First-principles data

Formula	Space group	Method	Result
yttrium platinum phosphide (YPt3P)	P4mm, no. 99	r2SCAN	minimum platinum–phosphorus bond distance d_min 2.23 Å; minimum yttrium–platinum bond distance d_min 2.95 Å
vanadium selenide (V2Se3)	P21/m, no. 11	r2SCAN	minimum vanadium–selenium bond distance d_min 2.39 Å
BeGeN2	Pna21, no. 33	r2SCAN	minimum beryllium–nitrogen bond distance d_min 1.76 Å; minimum germanium–nitrogen bond distance d_min 1.85 Å
TaMoS4	Cm	r2SCAN+rVV10	minimum molybdenum–sulfur bond distance d_min 2.42 Å; minimum tantalum–sulfur bond distance d_min 2.44 Å
1T-HfSe2	P-3m1	r2SCAN+rVV10	minimum hafnium–selenium bond distance d_min 2.67 Å
Sc2(SO4)3	R-3c	r2SCAN	minimum sulfur–oxygen bond distance d_min 1.47 Å; minimum scandium–oxygen bond distance d_min 2.07 Å
HfS2Br2	P-1	r2SCAN+rVV10	first-neighbor distance r(S–S) 2.07 Å; minimum hafnium–sulfur bond distance d_min 2.58 Å; minimum hafnium–bromine bond distance d_min 2.69 Å
Sc5SiO5	C2/m, no. 12	r2SCAN	minimum scandium–oxygen bond distance d_min 1.95 Å; minimum scandium–silicon bond distance d_min 2.36 Å
TbIr2B2	Fddd	r2SCAN	minimum iridium–boron bond distance d_min 2.07 Å; minimum terbium–boron bond distance d_min 2.97 Å
Mn2Al3	P4132	r2SCAN	first-neighbor distance r(Mn–Mn) 2.45 Å; minimum manganese–aluminum bond distance d_min 2.68 Å
Ba-Sr-Cu compound BaSrCu3	P3m1, no. 156	r2SCAN+rVV10	first-neighbor distance r(Cu–Cu) 2.46 Å; minimum strontium–copper bond distance d_min 2.89 Å; minimum barium–copper bond distance d_min 3.05 Å
Ti2TeS3	Pm	r2SCAN+rVV10	minimum titanium–sulfur bond distance d_min 2.39 Å; minimum titanium–tellurium bond distance d_min 2.79 Å
barium tin oxide (Ba2Sn3O8)	C2/m, no. 12	r2SCAN	minimum tin–oxygen bond distance d_min 2.05 Å; minimum barium–oxygen bond distance d_min 2.57 Å
yttrium zirconium nitride (Y4ZrN5)	I4/m, no. 87	r2SCAN	minimum zirconium–nitrogen bond distance d_min 2.30 Å; minimum yttrium–nitrogen bond distance d_min 2.40 Å
manganese fluoride (MnF4)	Cmce, no. 64	r2SCAN+U+rVV10	minimum manganese–fluorine bond distance d_min 1.73 Å
cubic LaAlO3	Pm-3m	r2SCAN	minimum aluminum–oxygen bond distance d_min 1.89 Å; minimum lanthanum–oxygen bond distance d_min 2.68 Å